{"compound": "α-quartz germanium oxide", "space_group": "P3_121", "system": "-3% axial strain along [0001] at fixed cross-section", "method": "AM05", "electron band mass [m_0]": 0.42}